Simulation summary

According to r2SCAN, BaB4O7 [Pmn21] has a magnetic moment of 0.00 μB/atom.
According to r²SCAN+rVV10, orthorhombic YNiAl<sub>2</sub> [No. 63] has a mean atomic volume of 17.6 Å^3/atom.
According to G0W0 with the Bethe-Salpeter equation (from r²SCAN), tetragonal InPS<sub>4</sub> [No. 82] has a lowest G₀W₀-BSE excitation energy at Q = 0 of 3.79 eV and a computed electron–hole binding energy counted in the optical gap E<sub>opt</sub> of 0.29 eV.
According to LDA, tetragonal Sc<sub>4</sub>NbGe<sub>3</sub> [No. 140] has a magnetic moment of 0.00 μB/atom.
Measurements on BiIrS (P213) find a density of 12.41 g/cm³ (pyrite type, 298 K, ordered, X-ray density). At the r²SCAN+rVV10 level, cubic BiIrS [No. 198] shows a mass density of 12.30 g/cm³, an E<sub>hull</sub> (compound itself excluded from the hull) of -44 meV atom⁻¹ and an energy of cohesion of 4.77 eV per atom.
At the r2SCAN level, rhombohedral ThNH [No. 166] shows a mean atomic volume of 15.2 Å^3/atom.
At the r2SCAN level, AcN2 [C2/c] shows an incompressibility of 102 GPa.
At the r²SCAN, against HSE06's band edges level, H in an interstitial position (H<sub>i</sub>) in rhombohedral Li<sub>2</sub>SrSn<sub>2</sub>Te<sub>4</sub> [No. 166] shows a position of the defect's donor level below E<sub>CBM</sub> of 1.10 eV, an acceptor level above the VBM of 0.56 eV, a depth of the deepest CTL from the closest band edge of 0.56 eV and a formation energy of H_i⁺ at the VBM of 1.16 eV.
In the lab, BeTe (F-43m) shows a smallest direct gap of 4.1 eV (298 K), a band gap of 2.8 eV (indirect) and a density of 5.09 g/cm³. At the HSE06 level, tetragonal beryllium telluride [No. 136] shows a computed minimum direct band gap of 2.91 eV, a computed band gap with SOC of 2.32 eV, a mass density of 4.84 g/cm³ and an E<sub>hull</sub> (compound itself excluded from the hull) of 69 meV atom⁻¹.
According to r2SCAN, the monoclinic Sr<sub>3</sub>LaZr<sub>4</sub>AsO<sub>11</sub> (100) surface [No. 4] has a surface energy σ of 1.19 J m-2.
At the r2SCAN level, orthorhombic Y<sub>2</sub>NiB<sub>10</sub> [No. 55] shows a G-modulus of 127 GPa and a Young's modulus of elasticity of 312 GPa.
According to RPBE, TaIr2 [Pnma] has a RPBE adsorption energy of O of -1.41 eV.
At the r2SCAN level, the rhombohedral Eu<sub>2</sub>Pd<sub>3</sub>Ag<sub>14</sub> (02-21) surface [No. 166] shows a surface energy σ of 1.02 J m-2.
At the the study of a defect (r²SCAN+rVV10, against HSE06's band edges) level, H in an interstitial position (H<sub>i</sub>) in tetragonal AgAu<sub>2</sub>NbTe<sub>4</sub> [No. 111] shows a defect formation energy at mid-gap under the most favorable growth conditions of 1.49 eV.
According to r2SCAN, tetragonal Nb<sub>4</sub>MoTe<sub>4</sub> [No. 87] has a G-modulus of 33 GPa and a Young's modulus of elasticity of 84 GPa.
According to HSE06, monoclinic Na<sub>2</sub>Ba<sub>3</sub>Ca<sub>5</sub>B<sub>6</sub>N<sub>12</sub> [No. 10] has a computed band gap of 3.43 eV.